Calculated properties

a-InGaZnO (In:Ga:Zn = 1:4:1), O atom (bonded to 2 Ga and 1 Zn; 4.00 Å from the defect) at an O vacancy (charge 0; the missing O was bonded to 2 Ga and 1 Zn; nearest metals Ga at 1.5 Å, Ga at 1.6 Å, Zn at 2.2 Å, Zn at 3.6 Å and Zn at 3.6 Å) by r2SCAN (remark: not checked against measurements; a learned potential made the glass; with the core hole its sign may differ) → O 1s binding energy shift without final-state effects, relative to the O average in the defect-free film -0.08 eV, defect-induced initial-state shift in the O 1s binding energy of the same atom 0.08 eV
HfZrO4 (Pc), Ga on Hf's site next to Y on Zr's site, polar orthorhombic phase, Hf and Zr in alternate (001) planes, charge -1, spin 1/2, about C1 symmetry, nucleus: Hf with 7 O at 2.03 to 2.28 Å, 4.58 Å from the atom with the most spin by r2SCAN on HSE06 geometries (remark: this charge is never the stable one) → net unpaired spin inside the atomic Voronoi polyhedron 0.001 electrons
chd adsorbed on Mo/Si-terminated tetragonal MoSi2(110), chd: 1,3-cyclohexadiene by detailed balance with unit sticking on optB88-vdW//rev-vdW-DF2 (remark: the same calculation in rev-vdW-DF2 missed its lab check on binding energies) → log10(k_d/s⁻¹) for desorption at 200 °C -0.5, log10(k_d/s⁻¹) for desorption at 300 °C 2.9, log10(k_d/s⁻¹) for desorption at 400 °C 5.2
scission of surface-bound Al(CH3)3 into surface-bound Al(CH3)2 and CH3 on Ru(0001) predosed with F to 11.8 atoms/nm², 1.02 nm² cell by RPBE//rev-vdW-DF2 (remark: it may split as it lands; no saddle, as the path falls straight to the products; the reactant is unbound in this method, so this means little; the top lies below the separated reactants or products) → E_a along the proposed path (from the adsorbed reactant) -0.83 eV